[r²SCAN+rVV10] CsZn₄Ga₅Te₃Se₃S₆ in P1: bulk elastic modulus = 42 GPa
[r²SCAN+rVV10] Mg₂V₂O₇ (magnesium vanadium oxide) in P-3: bulk elastic modulus = 67 GPa
[r2SCAN meta-GGA] Fe2TcTl in I4/mmm: bulk elastic modulus = 128 GPa
[r2SCAN meta-GGA] Sc₁₂V₈C₁₉ (scandium vanadium carbide) in R-3m: bulk elastic modulus = 190 GPa
[r2SCAN meta-GGA] Fr₂Pd₃Se₄ (francium palladium selenide) in Fmmm: bulk elastic modulus = 20 GPa
[r2SCAN meta-GGA] La₂Zr₂O₅SeS in Cmcm: bulk elastic modulus = 118 GPa
[r²SCAN+rVV10] Y8Bi5Ge3Te24 in Cm: bulk elastic modulus = 30 GPa
[r²SCAN+rVV10] CsDySe₂ (cesium dysprosium selenide) in R-3m: bulk elastic modulus = 41 GPa
[r2SCAN meta-GGA] ZnSe in P-3m1: bulk elastic modulus = 18 GPa [observed: ZnSe (F-43m): bulk modulus 62.5 GPa]
[r²SCAN+rVV10] Ba2PI in R-3m: bulk elastic modulus = 30 GPa
[r2SCAN meta-GGA] CrO(PO₄) in P4/n: bulk elastic modulus = 41 GPa
[r2SCAN meta-GGA] HfVO3 in R-3: bulk elastic modulus = 172 GPa
[r2SCAN meta-GGA] Rb₂Ba₄Nb₁₁O₂₂ (rubidium barium niobium oxide) in I4/mmm: bulk elastic modulus = 136 GPa
[r²SCAN+rVV10] La₆SnTe₇ (lanthanum tin telluride) in P-1: bulk elastic modulus = 35 GPa
[r2SCAN meta-GGA] Mn₂GaO₆ (manganese gallium oxide) in Pbcn: bulk elastic modulus = 219 GPa
[r²SCAN+rVV10] RbV3O8 in P21/m: bulk elastic modulus = 39 GPa
[DFT (PBEsol)] C40 TaGe₂: bulk elastic modulus = 166 GPa
[r2SCAN meta-GGA] ScInO₃ (scandium indium oxide) in Ibca: bulk elastic modulus = 177 GPa
[r²SCAN+rVV10] CaTa₂F₁₂ (calcium tantalum fluoride) in P2₁: bulk elastic modulus = 17 GPa
[r2SCAN meta-GGA] AgUVO₆ (silver uranium vanadium oxide) in P2₁/c: bulk elastic modulus = 44 GPa
[r²SCAN+rVV10] Ca3HfP2Se2 in Cmmm: bulk elastic modulus = 70 GPa
[r2SCAN meta-GGA] KHf₃TaC₃S₂ in R3m: bulk elastic modulus = 147 GPa
[r²SCAN+rVV10] La₃ZnAlSeS₆ in P6₃: bulk elastic modulus = 55 GPa
[r2SCAN meta-GGA] RuRh₇As₄ (ruthenium rhodium arsenide) in P-43m: bulk elastic modulus = 212 GPa
[r²SCAN+rVV10] AlGeSe in R-3m: bulk elastic modulus = 38 GPa
[r²SCAN+rVV10] La₁₂W₄O₂₅Cl₁₀ in P1: bulk elastic modulus = 93 GPa
[r2SCAN meta-GGA] Mn₃V₃O₈ (manganese vanadium oxide) in P1: bulk elastic modulus = 170 GPa
[DFT-LDA] Zr3TaC4 in Pm-3m: bulk elastic modulus = 275 GPa
[r2SCAN meta-GGA] intermetallic HfTaV₂Re₂ in Imm2: bulk elastic modulus = 246 GPa
[r2SCAN meta-GGA] orthorhombic CdSnN₂: bulk elastic modulus = 132 GPa
[r²SCAN+rVV10] K₂VSbSeS₄ in Pnma: bulk elastic modulus = 16 GPa
[r2SCAN meta-GGA] Ca₂Cd₁₅Al₂Si₆O₃₂ in P-1: bulk elastic modulus = 113 GPa